crystal, symmetry, system, functional, remark, surface energy σ [J/m2]
InNiSb, F-43m, "(110) slab, slab thickness = 10.9 Å", PBEsol, -, 0.74
pilsenite (Bi4Te3), R-3m, "(11-20) slab, slab thickness = 9.0 Å", PBEsol, -, 0.47
Nb3Ge2, P4/mbm, "(100) slab, slab thickness = 10.2 Å", HSE06, doubtful: it includes the strain energy of another functional's geometry, 2.34
CaPtGeSi2, I4mm, "(100) slab, slab thickness = 6.4 Å", r²SCAN, -, 0.95
NiCuSb2, P-3m1, "(10-10) surface, 14.0 Å film", MACE-MPA-0 (machine-learned potential), -, 0.57
V3Zn2N, P4132, "(001) slab, slab thickness = 4.9 Å", PET-OMAD-S (machine-learned potential), -, 2.73
Ni3Al2, Fdd2, "(100) slab, slab thickness = 6.3 Å", PBEsol, "doubtful: the cells may differ in a second way, such as a distortion that only some of them made, so their differences needn't come from the stated change", 2.11
RuPtAl4, R-3m, "(11-20) slab, slab thickness = 6.2 Å", BEEF-vdW, doubtful: it includes the strain energy of another functional's geometry, 1.38
Co2PtNi2Al5, P4/mmm, "(101) slab, slab thickness = 8.3 Å", SevenNet-l3i5 (machine-learned potential), -, 1.91
Cu5Sb, C2/m, "(010) slab, slab thickness = 7.5 Å", r²SCAN, -, 1.06
LaZnGa3, P21/m, "(001) slab, slab thickness = 5.7 Å", r²SCAN, -, 0.60
La4Sn2O, I4/mmm, "(100) slab, slab thickness = 12.1 Å", HSE12s, doubtful: it includes the strain energy of another functional's geometry, 0.88